{"formula": "amorphous-phase GeSe", "case": "reaction Ge-Ge + HCl → Ge-Cl + H-Ge of one molecule with one Ge-Ge bond, single Ge–Ge bond (2.6 Å) chosen for a low TS energy, attacked Ge with 3 Se and 1 Ge neighbours, leaving Ge with 2 Se and 1 Ge neighbours at angles of 92° and 93° to the bond", "xc": "PBE0-D3(BJ) on r²SCAN+rVV10 geometries", "remark": "a learned potential made the glass", "theoretical electronic gap of the cell at k = 0 before the gas molecule enters [eV]": 1.99, "theoretical zone-centre energy gap of the cell before the neighbouring molecule reacts [eV]": 2.06}
{"formula": "amorphous-phase Nb2O5", "case": "reaction Nb-O + HCl → Nb-Cl + H-O of one molecule with one Nb-O bond, attack on Nb bonded to 6 O, cleaving one typical 1.9 Å bond to O that links 3 Nb, at 106° and 131° to that bond", "xc": "PBE0-D3(BJ) on r²SCAN+rVV10 geometries", "remark": "a learned potential made the glass", "theoretical electronic gap of the cell at k = 0 before the gas molecule enters [eV]": 4.87}
{"formula": "amorphous-phase MgSiO3", "case": "reaction Si-O + HBr → Si-Br + H-O of one molecule with one Si-O bond, at a representative 1.62 Å Si–O bond, with the attacked Si coordinated by 4 O, and the leaving O by 1 Si and 2 Mg at 100° and 141° to that bond", "xc": "PBE0-D3(BJ) on r²SCAN+rVV10 geometries", "remark": "a learned potential made the glass", "theoretical electronic gap of the cell at k = 0 before the gas molecule enters [eV]": 6.43}
{"formula": "amorphous-phase CaMgSi2O6", "case": "reaction Ca-O + NH3 → Ca-NH2 + H-O of one molecule with one Ca-O bond, one 2.44-Å bond chosen as typical, the Ca under attack bonded to 5 O, the departing O to 1 Si, 1 Mg and 2 Ca at 90°, 95° and 123° to that bond", "xc": "r²SCAN+rVV10", "remark": "a learned potential made the glass", "theoretical electronic gap of the cell at k = 0 before the gas molecule enters [eV]": 4.42, "theoretical zone-centre energy gap of the cell before the neighbouring molecule reacts [eV]": 4.40, "theoretical zone-center band gap of the reacted supercell [eV]": 3.45}
{"formula": "amorphous-phase La2Hf2O7", "case": "reaction La-O + NH3 → La-NH2 + H-O of one molecule with one La-O bond, at a representative 2.55 Å La–O bond, with the attacked La coordinated by 8 O, and the leaving O by 1 Hf and 3 La at 90°, 102° and 103° to that bond", "xc": "r²SCAN+rVV10", "remark": "a learned potential made the glass; a higher saddle may lie on the way", "theoretical gamma-point energy gap of the simulation cell at the TS geometry [eV]": 3.90}
{"formula": "amorphous GeO2", "case": "reaction Ge-O + HCl → Ge-Cl + H-O of one molecule with one Ge-O bond, at one 1.74 Å bond picked as typical, with the attacked Ge bonded to 4 O, and the leaving O to 2 Ge at an angle of 127° to the bond", "xc": "PBE0-D3(BJ) on r²SCAN+rVV10 geometries", "remark": "a learned potential made the glass; the attacked bond doesn't fully break; a higher saddle may lie on the way", "theoretical gamma-point energy gap of the simulation cell at the TS geometry [eV]": 5.09}
{"formula": "amorphous-phase La2O3", "case": "reaction La-O + NH3 → La-NH2 + H-O of one molecule with one La-O bond, at one 3.6 Å bond picked for a low transition state and for a low product, with the attacked La bonded to 6 O, and the leaving O to 4 La at angles of 75°, 89°, 133° and 148° to the bond", "xc": "PBE0-D3(BJ) on r²SCAN+rVV10 geometries", "remark": "a learned potential made the glass", "theoretical electronic gap of the cell at k = 0 before the gas molecule enters [eV]": 5.39}
{"formula": "amorphous InGaZnO4", "case": "reaction In-O + HF → In-F + H-O of one molecule with one In-O bond, at one 2.2 Å bond picked for a low transition state, with the attacked In bonded to 5 O, and the leaving O to 2 Zn and 2 In at angles of 103°, 104° and 105° to the bond", "xc": "PBE0-D3(BJ) on r²SCAN+rVV10 geometries", "remark": "a learned potential made the glass; the molecule falls apart with no barrier", "theoretical zone-center band gap of the reacted supercell [eV]": 3.34}
{"formula": "amorphous-phase LaAlO3", "case": "reaction Al-O + H2O → Al-OH + H-O of one molecule with one Al-O bond, one representative 1.75 Å bond forming angles of 85°, 121° and 126° at O, with 4 O ligands on the attacked Al and 2 Al and 2 La on the leaving O", "xc": "r²SCAN+rVV10", "remark": "a learned potential made the glass", "theoretical electronic gap of the cell at k = 0 before the gas molecule enters [eV]": 4.14, "theoretical zone-centre energy gap of the cell before the neighbouring molecule reacts [eV]": 4.12, "theoretical gamma-point energy gap of the simulation cell at the TS geometry [eV]": 4.11, "theoretical zone-center band gap of the reacted supercell [eV]": 4.17}
{"formula": "hydrogenated amorphous carbon (a-C:H) with 36% H (modelled as C96H54)", "case": "reaction C=C + HCl → C(Cl)-CH of one molecule with one C=C bond, at one 1.37 Å bond picked for a low product, with the attacked C bonded to 1 H and 2 C, and the double bond's other C to 3 C at angles of 108° and 127° to the bond", "xc": "PBE0-D3(BJ) on r²SCAN+rVV10 geometries", "remark": "the glass is a bond-switching model; the highest of 2 saddles", "theoretical gamma-point energy gap of the simulation cell at the TS geometry [eV]": 3.60}
{"formula": "amorphous-phase SrTiO3", "case": "reaction Ti-O + H2 → Ti-H + H-O of one molecule with one Ti-O bond, for cleavage of an individual 1.98 Å Ti–O bond chosen for a low-lying transition state, target Ti bearing 5 O, departing O shared by 3 Ti and 1 Sr at 96°, 107° and 156° to that bond", "xc": "PBE0-D3(BJ) on r²SCAN+rVV10 geometries", "remark": "a learned potential made the glass", "theoretical electronic gap of the cell at k = 0 before the gas molecule enters [eV]": 5.65, "theoretical zone-centre energy gap of the cell before the neighbouring molecule reacts [eV]": 5.64}
{"formula": "amorphous-phase Si2N2O", "case": "reaction Si-N + HCl → Si-Cl + H-N of one molecule with one Si-N bond, attack on Si bonded to 4 N, cleaving one typical 1.7 Å bond to N that links 3 Si, at 111° and 116° to that bond", "xc": "PBE0-D3(BJ) on r²SCAN+rVV10 geometries", "remark": "a learned potential made the glass; the molecule splits at another bond first; the attacked bond doesn't fully break", "theoretical zone-center band gap of the reacted supercell [eV]": 5.50}
{"formula": "amorphous GeSe2", "case": "reaction Ge-Se + NH3 → Ge-NH2 + H-Se of one molecule with one Ge-Se bond, at one 2.35 Å bond picked as typical, with the attacked Ge bonded to 4 Se, and the leaving Se to 2 Ge at an angle of 107° to the bond", "xc": "PBE0-D3(BJ) on r²SCAN+rVV10 geometries", "remark": "a learned potential made the glass", "theoretical electronic gap of the cell at k = 0 before the gas molecule enters [eV]": 2.25, "theoretical zone-centre energy gap of the cell before the neighbouring molecule reacts [eV]": 2.29, "theoretical zone-center band gap of the reacted supercell [eV]": 2.45}
{"formula": "amorphous-phase As2Se3", "case": "reaction Se-Se + H2 → Se-H + H-Se of one molecule with one Se-Se bond, single bond picked as typical, 2.37 Å, attacked Se with Se/As neighbour counts 1/1, leaving Se with Se/As counts 1/1, angle 101° to the bond", "xc": "PBE0-D3(BJ) on r²SCAN+rVV10 geometries", "remark": "a learned potential made the glass", "theoretical electronic gap of the cell at k = 0 before the gas molecule enters [eV]": 2.58, "theoretical zone-centre energy gap of the cell before the neighbouring molecule reacts [eV]": 2.55, "theoretical gamma-point energy gap of the simulation cell at the TS geometry [eV]": 1.99, "theoretical zone-center band gap of the reacted supercell [eV]": 2.54}
{"formula": "borophosphosilicate glass with three B and two P to 14 Si (modelled as Si28B6P4O75)", "case": "reaction Si-O + H2S → Si-SH + H-O of one molecule with one Si-O bond, at one 1.62 Å bond picked as typical, with the attacked Si bonded to 4 O, and the leaving O to 2 Si at an angle of 143° to the bond", "xc": "PBE0-D3(BJ) on r²SCAN+rVV10 geometries", "remark": "the glass is a bond-switching model", "theoretical electronic gap of the cell at k = 0 before the gas molecule enters [eV]": 7.73, "theoretical zone-centre energy gap of the cell before the neighbouring molecule reacts [eV]": 6.17, "theoretical gamma-point energy gap of the simulation cell at the TS geometry [eV]": 6.40, "theoretical zone-center band gap of the reacted supercell [eV]": 6.69}
{"formula": "silicon-rich amorphous SiN:H containing 13 at.% hydrogen (modeled as Si52N56H16)", "case": "reaction Si-Si + H2 → Si-H + H-Si of one molecule with one Si-Si bond, one bond of length 2.37 Å picked for a low product, attacked Si linked to 3 N and 1 Si, leaving Si linked to 3 N and 1 Si making 98°, 98° and 117° with the bond", "xc": "r²SCAN+rVV10", "remark": "the glass is a bond-switching model; the highest of 2 saddles", "theoretical gamma-point energy gap of the simulation cell at the TS geometry [eV]": 2.49}
{"formula": "amorphous-phase HfAl2O5", "case": "reaction Hf-O + NH3 → Hf-NH2 + H-O of one molecule with one Hf-O bond, one site picked for a low-lying product, d(Hf–O) = 1.96 Å, ∠Hf–O–Hf = 139°, attacked Hf bound to 6 O, leaving O to 2 Hf", "xc": "PBE0-D3(BJ) on r²SCAN+rVV10 geometries", "remark": "a learned potential made the glass", "theoretical electronic gap of the cell at k = 0 before the gas molecule enters [eV]": 6.58, "theoretical zone-centre energy gap of the cell before the neighbouring molecule reacts [eV]": 6.05, "theoretical zone-center band gap of the reacted supercell [eV]": 6.68}
{"formula": "amorphous HfSiO4", "case": "reaction Si-O + NH3 → Si-NH2 + H-O of one molecule with one Si-O bond, at one 1.62 Å bond picked as typical, with the attacked Si bonded to 4 O, and the leaving O to 2 Si at an angle of 133° to the bond", "xc": "PBE0-D3(BJ) on r²SCAN+rVV10 geometries", "remark": "a learned potential made the glass; a higher saddle may lie on the way; the search may have missed a lower form", "theoretical gamma-point energy gap of the simulation cell at the TS geometry [eV]": 6.63}
{"formula": "amorphous Ta3N5", "case": "reaction Ta-N + CH3OH → Ta-OCH3 + H-N of one molecule with one Ta-N bond, at one 2.11 Å bond picked for a low transition state, with the attacked Ta bonded to 6 N, and the leaving N to 4 Ta at angles of 95°, 119° and 148° to the bond", "xc": "r²SCAN+rVV10", "remark": "a learned potential made the glass", "theoretical electronic gap of the cell at k = 0 before the gas molecule enters [eV]": 1.72, "theoretical zone-centre energy gap of the cell before the neighbouring molecule reacts [eV]": 1.34}
{"formula": "amorphous-phase Hf2Si2O5N2", "case": "reaction Hf-O + HBr → Hf-Br + H-O of one molecule with one Hf-O bond, bond length 2.24 Å, site chosen for a low product, attacked atom Hf (6 O), leaving atom O (1 Si, 2 Hf, at 98° and 142° to the bond)", "xc": "PBE0-D3(BJ) on r²SCAN+rVV10 geometries", "remark": "a learned potential made the glass; the molecule splits at another bond first", "theoretical zone-center band gap of the reacted supercell [eV]": 5.10}
{"formula": "amorphous ZnSnO3", "case": "reaction Sn-O + H2 → Sn-H + H-O of one molecule with one Sn-O bond, at one 1.96 Å bond picked for a low transition state, with the attacked Sn bonded to 5 O, and the leaving O to 2 Zn and 1 Sn at angles of 104° and 124° to the bond", "xc": "PBE0-D3(BJ) on r²SCAN+rVV10 geometries", "remark": "a learned potential made the glass", "theoretical electronic gap of the cell at k = 0 before the gas molecule enters [eV]": 3.16, "theoretical zone-centre energy gap of the cell before the neighbouring molecule reacts [eV]": 3.23}
{"formula": "Si36O75H6 model of amorphous SiO2 with a 1:6 OH-to-Si ratio", "case": "reaction Si-OH + H2S → Si-SH + H2O of one molecule with one Si-OH bond, at a representative 1.61 Å Si–O bond, with the attacked Si coordinated by 4 O, and the leaving O by 1 H and 1 Si at 117° to that bond", "xc": "PBE0-D3(BJ) on r²SCAN+rVV10 geometries", "remark": "the glass is a bond-switching model; the highest of 2 saddles; a higher saddle may lie on the way", "theoretical gamma-point energy gap of the simulation cell at the TS geometry [eV]": 5.88}
{"formula": "amorphous SnO2", "case": "reaction Sn-O + H2O → Sn-OH + H-O of one molecule with one Sn-O bond, at one 1.97 Å bond picked for a low product, with the attacked Sn bonded to 5 O, and the leaving O to 2 Sn at an angle of 142° to the bond", "xc": "PBE0-D3(BJ) on r²SCAN+rVV10 geometries", "remark": "a learned potential made the glass; the attacked bond doesn't fully break", "theoretical gamma-point energy gap of the simulation cell at the TS geometry [eV]": 3.20, "theoretical zone-center band gap of the reacted supercell [eV]": 3.09}
{"formula": "OSG (SiCOH) with one methyl group per three Si atoms (modeled as Si30C10O55H30)", "case": "reaction Si-O + H2S → Si-SH + H-O of one molecule with one Si-O bond, at a typical Si–O–Si linkage of 137°, breaking bond 1.62 Å, target Si bonded to 4 O, leaving O to 2 Si", "xc": "PBE0-D3(BJ) on r²SCAN+rVV10 geometries", "remark": "the glass is a bond-switching model", "theoretical electronic gap of the cell at k = 0 before the gas molecule enters [eV]": 7.95, "theoretical zone-centre energy gap of the cell before the neighbouring molecule reacts [eV]": 6.29}
{"formula": "amorphous GeS2", "case": "reaction Ge-S + H2 → Ge-H + H-S of one molecule with one Ge-S bond, at one 2.25 Å bond picked for a low transition state, with the attacked Ge bonded to 4 S, and the leaving S to 2 Ge at an angle of 104° to the bond", "xc": "PBE0-D3(BJ) on r²SCAN+rVV10 geometries", "remark": "a learned potential made the glass; the highest of 2 saddles; a higher saddle may lie on the way", "theoretical gamma-point energy gap of the simulation cell at the TS geometry [eV]": 2.68}
{"formula": "amorphous Al2SiO5", "case": "reaction Al-O + HCl → Al-Cl + H-O of one molecule with one Al-O bond, at one 1.7 Å bond picked for a low transition state and for a low product, with the attacked Al bonded to 4 O, and the leaving O to 2 Al at an angle of 126° to the bond", "xc": "PBE0-D3(BJ) on r²SCAN+rVV10 geometries", "remark": "a learned potential made the glass", "theoretical electronic gap of the cell at k = 0 before the gas molecule enters [eV]": 6.47}
{"formula": "P-doped silica glass (PSG, atomic P/Si = 1/8, Si32P4O74 supercell)", "case": "reaction P-O + CH3OH → P-OCH3 + H-O of one molecule with one P-O bond, for one 1.56 Å bond taken as typical, with O (linking 1 P and 1 Si at 124°) displaced from the attacked P (4-fold coordinated by O)", "xc": "PBE0-D3(BJ) on r²SCAN+rVV10 geometries", "remark": "the glass is a bond-switching model", "theoretical electronic gap of the cell at k = 0 before the gas molecule enters [eV]": 7.93, "theoretical zone-centre energy gap of the cell before the neighbouring molecule reacts [eV]": 6.96}
{"formula": "non-crystalline SiOₓ of composition x = 1.75 (Si40O70 cell)", "case": "reaction Si-O + HCl → Si-Cl + H-O of one molecule with one Si-O bond, for a single 1.65 Å bond selected for its low transition-state energy, attacked Si coordinated by 3 O and 1 Si, leaving O by 2 Si, Si–O–Si angle 135°", "xc": "PBE0-D3(BJ) on r²SCAN+rVV10 geometries", "remark": "the glass is a bond-switching model", "theoretical electronic gap of the cell at k = 0 before the gas molecule enters [eV]": 6.54, "theoretical zone-centre energy gap of the cell before the neighbouring molecule reacts [eV]": 6.55, "theoretical gamma-point energy gap of the simulation cell at the TS geometry [eV]": 6.59, "theoretical zone-center band gap of the reacted supercell [eV]": 6.60}
{"formula": "p-OSG (SiCOH) with 2 CH3 per 3 Si (cell composition Si27C18O45H54)", "case": "reaction Si-CH3 + HBr → Si-Br + CH4 of one molecule with one Si-CH3 bond, one representative site, d(Si–C) = 1.84 Å, attacked Si bound to 3 O + 1 C, leaving C to 3 H + 1 Si, ∠Si–C–X = 110°, 110°, 112°", "xc": "PBE0-D3(BJ) on r²SCAN+rVV10 geometries", "remark": "the glass is a bond-switching model", "theoretical electronic gap of the cell at k = 0 before the gas molecule enters [eV]": 7.70, "theoretical zone-centre energy gap of the cell before the neighbouring molecule reacts [eV]": 7.43, "theoretical gamma-point energy gap of the simulation cell at the TS geometry [eV]": 5.64, "theoretical zone-center band gap of the reacted supercell [eV]": 7.63}
{"formula": "amorphous-phase TiO2", "case": "reaction Ti-O + CH3OH → Ti-OCH3 + H-O of one molecule with one Ti-O bond, single reaction site picked for a low TS: breaking bond 2.08 Å, first shell of attacked Ti 5 O, first shell of leaving O 2 Ti, angle at leaving atom 143°", "xc": "PBE0-D3(BJ) on r²SCAN+rVV10 geometries", "remark": "a learned potential made the glass; the attacked bond doesn't fully break", "theoretical gamma-point energy gap of the simulation cell at the TS geometry [eV]": 4.89, "theoretical zone-center band gap of the reacted supercell [eV]": 4.44}
{"formula": "amorphous-phase Zr2Al2O7", "case": "reaction Zr-O + NH3 → Zr-NH2 + H-O of one molecule with one Zr-O bond, for one 2.17 Å bond chosen as representative, with 7 O around the Zr under attack and 1 Al plus 2 Zr around the leaving O, at 97° and 107° to the bond", "xc": "r²SCAN+rVV10", "remark": "a learned potential made the glass; the attacked bond doesn't fully break", "theoretical gamma-point energy gap of the simulation cell at the TS geometry [eV]": 3.73, "theoretical zone-center band gap of the reacted supercell [eV]": 4.01}
{"formula": "amorphous La2Si2O7", "case": "reaction La-O + HBr → La-Br + H-O of one molecule with one La-O bond, at one 2.46 Å bond picked as typical, with the attacked La bonded to 6 O, and the leaving O to 1 Si and 2 La at angles of 120° and 132° to the bond", "xc": "PBE0-D3(BJ) on r²SCAN+rVV10 geometries", "remark": "a learned potential made the glass; the molecule falls apart with no barrier", "theoretical zone-center band gap of the reacted supercell [eV]": 6.04}